{"compound": "Ni4Ta2O9", "space_group": "P-3c1", "method": "r2SCAN+U and HSE06", "ν of the strongest IR band [cm-1]": 615, "I_IR of the strongest band [km/mol]": 2070, "total infrared absorption intensity [km/mol]": 12521, "highest polar LO phonon frequency [cm-1]": 786}
{"compound": "NH4V3O7", "space_group": "P-1", "method": "r2SCAN+U+rVV10 and HSE06", "ν of the strongest IR band [cm-1]": 499, "I_IR of the strongest band [km/mol]": 3437, "total infrared absorption intensity [km/mol]": 15202, "highest polar LO phonon frequency [cm-1]": 3463}
{"compound": "BaAg2ZnF8", "space_group": "P-1", "method": "r2SCAN and HSE06", "ν of the strongest IR band [cm-1]": 382, "I_IR of the strongest band [km/mol]": 755, "total infrared absorption intensity [km/mol]": 2745, "highest polar LO phonon frequency [cm-1]": 516}
{"compound": "Ba3FeO4", "space_group": "R-3c", "method": "r2SCAN+U and HSE06", "ν of the strongest IR band [cm-1]": 583, "I_IR of the strongest band [km/mol]": 1247, "total infrared absorption intensity [km/mol]": 4809, "highest polar LO phonon frequency [cm-1]": 644}
{"compound": "Ca3Ta4O12F2", "space_group": "R-3m", "method": "r²SCAN", "ν of the strongest IR band [cm-1]": 333, "I_IR of the strongest band [km/mol]": 8557, "total infrared absorption intensity [km/mol]": 32336, "highest polar LO phonon frequency [cm-1]": 787}
{"compound": "IrS2", "space_group": "Pnma", "method": "r²SCAN", "ν of the strongest IR band [cm-1]": 236, "I_IR of the strongest band [km/mol]": 56.8, "total infrared absorption intensity [km/mol]": 383, "highest polar LO phonon frequency [cm-1]": 478}
{"compound": "Gd2Zr2O7", "space_group": "C2/m", "method": "r2SCAN and HSE06", "ν of the strongest IR band [cm-1]": 502, "I_IR of the strongest band [km/mol]": 2478, "total infrared absorption intensity [km/mol]": 11582, "highest polar LO phonon frequency [cm-1]": 893}
{"compound": "PbSeO4", "space_group": "P21/c", "method": "r²SCAN", "ν of the strongest IR band [cm-1]": 799, "I_IR of the strongest band [km/mol]": 557, "total infrared absorption intensity [km/mol]": 3465, "highest polar LO phonon frequency [cm-1]": 921}
{"compound": "Fe5Si3O12", "space_group": "Cc", "method": "r2SCAN+U and HSE06", "ν of the strongest IR band [cm-1]": 835, "I_IR of the strongest band [km/mol]": 1609, "total infrared absorption intensity [km/mol]": 16613, "highest polar LO phonon frequency [cm-1]": 1013}
{"compound": "Ba2CaB6O12", "space_group": "R-3", "method": "r²SCAN", "ν of the strongest IR band [cm-1]": 1416, "I_IR of the strongest band [km/mol]": 6625, "total infrared absorption intensity [km/mol]": 16346, "highest polar LO phonon frequency [cm-1]": 1525}
{"compound": "rocksalt TlCl", "method": "r2SCAN+rVV10 and r2SCAN", "ν of the strongest IR band [cm-1]": 85, "I_IR of the strongest band [km/mol]": 334, "total infrared absorption intensity [km/mol]": 334, "highest polar LO phonon frequency [cm-1]": 168, "lab value": "TlCl (Pm-3m): zone-centre LO phonon = 158 cm⁻¹ (infrared reflectivity oscillator fit)"}
{"compound": "MnGaF5·2H2O", "space_group": "Imma", "method": "r2SCAN+U and HSE06", "ν of the strongest IR band [cm-1]": 3627, "I_IR of the strongest band [km/mol]": 2050, "total infrared absorption intensity [km/mol]": 6345, "highest polar LO phonon frequency [cm-1]": 3677}